{"compound": "SF6/GaAs(110), clean surface", "system": "coverage 0.74 per nm², intact", "method": "HSE06-D3//r²SCAN+rVV10", "remark": "the same calculation in r2SCAN+rVV10 missed its lab check; at best metastable, as a reacted form is lower in r2SCAN+rVV10", "adsorbate binding energy Eb (more negative = stronger binding) [eV]": -0.28}
{"compound": "(0001) GaN capped with Al2O3", "system": "N atom (bonded to 3 Ga at 1.83 to 1.84 Å; 2.1 Å from the defect's centre; 4.2 Å into the GaN from the interface at the Ga face (0001) of GaN) at a Ga vacancy (charge -3; 3.4 Å into the GaN from the interface at the Ga face (0001) of GaN) in a stack", "method": "PBEsol ΔSCF on HSE06 geometries", "remark": "atoms' shifts narrowly missed their lab check; one small model of the interface; the glass has partly ordered; includes a wider rearrangement of the stack", "N 1s core-level shift (CLS) from the mean binding energy inside the GaN in the absence of the defect [eV]": -2.32, "N 1s ΔBE (initial-state part, ref. mean BE inside GaN without the defect) [eV]": -2.39, "screening part of ΔBE(N 1s) vs. avg. BE inside defect-free GaN [eV]": 0.07}
{"compound": "amorphous indium gallium zinc oxide with an atomic ratio of In:Ga:Zn = 1:3:6", "system": "Zn atom (bonded to 4 O; 2.52 Å from the defect) at interstitial H (charge +1; as a hydroxyl; nearest metals Zn at 2.5 Å, Ga at 2.7 Å, In at 2.8 Å, Zn at 3.0 Å and Zn at 3.1 Å)", "method": "r²SCAN", "remark": "such values missed their lab check; a learned potential made the glass", "⁶⁷Zn quadrupolar coupling constant C_Q [MHz]": -22.7, "EFG tensor asymmetry": 0.67}
{"compound": "near-interface O vacancy in interface model 3 of SiO2 on Si(001)", "system": "5.6 Å into the amorphous SiO2 from interface 1, at a site bonded to 2 Si", "method": "HSE06", "remark": "one site in one model; includes a wider rearrangement of the stack; not converged with the cell's size; this method missed its lab check", "effective correlation energy U_eff at charge state +1 [eV]": -2.89}
{"compound": "zinc-blende Si0.5Ge0.5", "space_group": "F-43m, no. 216", "system": "C_Si–V_Si pair, an ordered alloy, charge +1, Cs symmetry, local vibrational mode: the 2nd highest of 3", "method": "RPBE at r²SCAN's lattice", "remark": "the cell may be too small; may depend on the cell's size and k-points", "ω_harm [cm-1]": 524}
{"compound": "rhombohedral GaInZnO4", "space_group": "R3m, no. 160", "system": "Sb_Zn defect, ordered model, charge +3, no free-carrier scattering, 1e20 defects/cm³", "method": "HSE06 (partly with r²SCAN force constants) + T-matrix and Boltzmann transport", "remark": "the same calculation in r2SCAN missed its lab check on dopants that give free carriers; the defect's scattering is probably a little low; the real, disordered material conducts heat much less well", "mean phonon scattering rate at 0.5 THz due solely to defect-induced IFC changes [ns⁻¹]": 0.055, "mean phonon scattering rate at 1 THz due solely to defect-induced IFC changes [ns⁻¹]": 1.2}
{"compound": "a bilayer of HfSSe (S-Hf-Se from the bottom) on SnS2 in AbC BcA stacking", "system": "sites lettered from the bottom, anions in capitals, strained to a common lattice", "method": "HSE06 on r²SCAN+rVV10 geometries", "remark": "not checked against measurements", "calculated energy gap [eV]": 1.28}
{"compound": "amorphous Ga-Zn oxide (Ga:Zn = 5:1)", "system": "Ga atom (bonded to 4 O; 3.14 Å from the defect) at an O vacancy with one H 2.0 Å away (charge -1; as H on metal; the missing O was bonded to 3 Ga; the metals nearest to the vacant site are Ga at 1.2 Å, Ga at 1.5 Å, Ga at 2.9 Å, Ga at 3.3 Å and Ga at 3.5 Å)", "method": "r²SCAN", "remark": "such values missed their lab check; a learned potential made the glass; metals trap two of the electrons; includes a lasting rearrangement of the glass; the sign means little, as η is near 1", "⁷¹Ga NMR quadrupolar coupling parameter C_Q [MHz]": 15.8, "EFG tensor asymmetry": 0.92}
{"compound": "Mn substituting for Al at the NiAl(110)/Ta-terminated WC-type TaN(0001) coincidence interface", "system": "substituting for Al 3.3 Å from the interface plane, one solute atom per 1.51 nm², matched at 13:20 surface cells, rotated by 16.1°, TaN strained by 1.5% and -0.6%", "method": "r²SCAN", "remark": "not checked against measurements; an idealized interface, with no sites tried inside the TaN", "energy change on moving the solute from a substitutional site in bulk NiAl to the segregation site [eV]": -0.10}
{"compound": "SiH3 on the CH3-modified NiSi2(111) slab (silicon termination, initial CH3 surface density 5.2 per nm²)", "system": "1.15 nm² cell", "method": "rev-vdW-DF2", "remark": "this method missed its lab check on clean surfaces", "energy of formation from SiH4(g) and H2(g) [eV]": -0.44, "ΔE_ads relative to the clean surface (positive = weaker adsorption) [eV]": 0.21}
{"compound": "reaction Al(C2H5)(dmap)* → Al(C2H5)* + dmap* on Al/Cu-terminated θ-CuAl2(101)", "system": "dmap: 1-dimethylamino-2-propoxide", "method": "rev-vdW-DF2", "remark": "this method missed its lab check", "barrier height from the adsorbed reactant to the transition state [eV]": 1.45}
{"compound": "diamond cubic Si", "system": "Bi_Si–Si_i pair, net spin 0 μB at charge +1 and 1 μB at charge 0, in a metastable form at charge +1", "method": "r²SCAN", "remark": "it has rearranged away from the named sites; such values missed their lab check", "PL FWHM (0 K, electron capture, initial charge +1) [eV]": 0.05, "FWHM at 0 K of the luminescence from hole capture by a centre of charge 0 [eV]": 0.04}
{"compound": "interstitial F diffusion along the (113) twin boundary in C54-type TiSi2", "system": "with a the shortest axis and c the longest", "method": "RPBE", "remark": "not checked against measurements; some host atoms leave their sites in the lowest form", "E_seg relative to the same defect in bulk TiSi2 (negative = bound) [eV]": -2.37}
{"compound": "amorphous Ga-Zn mixed oxide with a molar Ga-to-Zn ratio of 1:5", "system": "Zn atom (bonded to 4 O; 3.47 Å from the defect) at an O vacancy holding one H (charge -1; as H on metal; the missing O was bonded to 1 Ga and 3 Zn; nearest metals Ga at 1.6 Å, Zn at 1.8 Å, Zn at 2.1 Å, Zn at 2.7 Å and Ga at 3.2 Å)", "method": "r²SCAN", "remark": "such values missed their lab check; a learned potential made the glass; metals trap two of the electrons, and in HSE06 such forms are almost never as stable as charge +1", "⁶⁷Zn quadrupolar coupling constant C_Q [MHz]": -15.9, "EFG tensor asymmetry": 0.59}
{"compound": "organosilicate glass (SiCOH) with CH2 as a quarter of its bridges (modelled as Si32C16O48H32)", "system": "reaction Si-C + H2S → Si-SH + H-C of one molecule with one Si-C bond, at one 1.84 Å bond picked as typical, with the attacked Si bonded to 3 O and 1 C, and the leaving C to 2 H and 2 Si at angles of 110°, 110° and 110° to the bond", "method": "transition-state theory on r²SCAN+rVV10", "remark": "not checked against measurements; the glass is a bond-switching model; other bonds change too; no tunnelling or back reaction", "log10 prefactor (s⁻¹, incl. ZPE term, 900 °C)": 10.8}
{"compound": "ordered Hf0.5Zr0.5O2", "space_group": "P-1, no. 2", "system": "Re_Zr defect, an ordered alloy, with the pure elements as reservoirs", "method": "r²SCAN with HSE06 band edges", "remark": "not checked against measurements", "formation energy with the Fermi level at midgap [eV]": 7.40, "equilibrium charge state for a mid-gap Fermi level [e]": 1}
{"compound": "amorphous In-Ga-Zn oxide (In:Ga:Zn = 2:1:3)", "system": "In atom (neighbours O at 2.06, 2.07, 2.12, 2.28 and 2.51 Å; nearest metal Ga at 2.90 Å; 4.53 Å from the defect) at an O vacancy with one H 2.9 Å away (charge 0; as H on metal; the missing O was bonded to 3 In; the metals nearest to the vacant site are In at 2.1 Å, In at 2.5 Å, In at 2.6 Å, Ga at 2.7 Å and Ga at 3.1 Å)", "method": "HSE06 on r²SCAN geometries", "remark": "not checked against measurements; a learned potential made the glass; the structure isn't a minimum in HSE06; it may ionize in a larger cell; this method's Ga and In couplings were 30 to 70% too small in two measured radicals; the isotropic part lacks core polarization; this form is never the stable one in HSE06", "¹¹⁵In isotropic hyperfine coupling constant [MHz]": 59.3, "weakest principal hyperfine coupling to the indium-115 nucleus [MHz]": 58.6, "second-strongest principal hyperfine coupling to the indium-115 nucleus [MHz]": 58.7, "strongest principal hyperfine coupling to the indium-115 nucleus [MHz]": 60.6}
{"compound": "monoclinic HfO2", "space_group": "P2_1/c, no. 14", "system": "Sc_Hf–V_O pair, in its lowest form at each charge", "method": "DD-r²SCAN", "remark": "the supercell may bias an open shell's anisotropy; not checked against measurements", "formation energy sensitivity to equibiaxial tensile strain in the (001) plane for the defect with charge 0, ∂E_form/∂ε [meV/%]": 26, "strain derivative of the defect formation energy under uniaxial tension along [100], charge state 0 [meV/%]": -6}
{"compound": "α-Ga2O3 (R-3c) with F at 4.17% of the O positions and a dopant density of 2.6 × 10²¹ /cm³", "system": "periodic array of neutral dopants, at the undoped r2SCAN lattice, no spin-orbit coupling", "method": "r²SCAN", "remark": "not checked against measurements", "rms electron–impurity matrix element times supercell volume at momentum transfer 0.86 Å⁻¹, 1.91 eV from the band edge [eV Å³]": 16}
{"compound": "gaseous SbCl3(thf)", "system": "name: trichloro(tetrahydrofuran)antimony", "method": "binary-encounter-Bethe (BEB) theory on G0W0 levels//ωB97X-D3(BJ)", "remark": "not checked against measurements", "total electron ionization cross section at 12 eV [Å²]": 0.683, "total electron ionization cross section at 15 eV [Å²]": 4.06, "total electron ionization cross section at 20 eV [Å²]": 10.4, "total electron ionization cross section at 30 eV [Å²]": 19.2, "total electron ionization cross section at 50 eV [Å²]": 26.2, "total electron ionization cross section at 70 eV [Å²]": 27.4}
{"compound": "gaseous MoMeCl5", "system": "name: pentachloro(methyl)molybdenum", "method": "G0W0@ωB97X-D3(BJ)//ωB97X-D3(BJ)", "remark": "not checked against measurements", "EB of occupied level 7 (numbered from the HOMO, degenerate levels grouped) [eV]": 12.9, "EB of occupied level 8 (numbered from the HOMO, degenerate levels grouped) [eV]": 13.4, "EB of occupied level 9 (numbered from the HOMO, degenerate levels grouped) [eV]": 13.8, "EB of occupied level 10 (numbered from the HOMO, degenerate levels grouped) [eV]": 14.1, "EB of occupied level 11 (numbered from the HOMO, degenerate levels grouped) [eV]": 14.2, "EB of occupied level 12 (numbered from the HOMO, degenerate levels grouped) [eV]": 15.0}
{"compound": "amorphous In-Ga oxide (In:Ga = 1:5)", "system": "O atom (bonded to 2 In and 1 Ga; 2.51 Å from the defect) at interstitial H (charge +1; as a hydroxyl; nearest metals Ga at 2.3 Å, Ga at 2.5 Å, Ga at 2.6 Å, Ga at 2.7 Å and Ga at 2.9 Å)", "method": "HSE06 on r²SCAN geometries", "remark": "such values missed their lab check; a learned potential made the glass", "¹⁷O quadrupole coupling constant (C_Q) [MHz]": 5.35}
{"compound": "amorphous Al2O3 with 7.2 OH groups/nm²", "system": "N atom (bonded to 2 C and Mo, and to Al of the surface) of intact adsorbed Mo(NtBu)2(NMe2)2, coverage 0.45 per nm²", "method": "r²SCAN+rVV10", "remark": "one small patch, and a learned potential made the glass; the surface is metastable, as it has a lower form; at best metastable, as a reacted form is lower; a bond of the surface opens", "internuclear distance of the nitrogen-carbon bond [Å]": 1.49, "internuclear distance of the nitrogen-molybdenum bond [Å]": 2.16, "N(adsorbate)-Al(surface) bond distance [Å]": 2.03, "height above the topmost non-hydrogen atom of the adsorbate-free surface [Å]": 0.3}
{"compound": "the reaction MoCp(CO)2(NO)* → MoCp(CO)2* + NO* on Mo(110) precovered with 9.1 CO per nm²", "system": "1.75 nm² cell", "method": "harmonic transition-state theory on r²SCAN+rVV10//rev-vdW-DF2", "remark": "the same calculation in rev-vdW-DF2 missed its lab check on clean surfaces' barriers; the barrier may be too high, as the path starts above the reactants' lowest state; the saddle has no imaginary mode on a rigid slab; a lower path, on which other bonds change too, may exist; any barrier to entering the layer is left out; may be too fast, as any rise to the separated fragments isn't counted", "log₁₀ of the reaction probability per gas-surface collision at 300 °C, without blocking by the layer": 0.0}